Formula  Symmetry  System  Theory  Remark  Result
θ-Al2O3  C2/m  N on O's site, on the O site with 3 Al neighbours at a mean 1.83 Å, net spin 0 μB at charge +3 and 1 μB at charge +2  HISS  it has rearranged away from the named sites; the same atoms are lower as another defect  generalized coordinate change ΔQ, charge states +3/+2 4.69 amu^½ Å; maximum ionic displacement between the +3 and +2 charge states 0.71 Å
4H-SiC  -  complex formed by a carbon self-interstitial and a sulfur-for-carbon substitution, on the hexagonal site of C, net spin 1 μB at charge +1 and 0 μB at charge 0, in a metastable form at charge 0  DD-r2SCAN  -  generalized coordinate change ΔQ, charge states +1/0 1.90 amu^½ Å; maximum ionic displacement between the +1 and 0 charge states 0.27 Å